{"compound": "MoHF4* + H* → MoF4* + H2* step on the (110) surface of Mo", "method": "rev-vdW-DF2", "remark": "this method puts whole depositions too far uphill", "reaction energy at infinite separation of the adsorbed species [eV]": 0.46}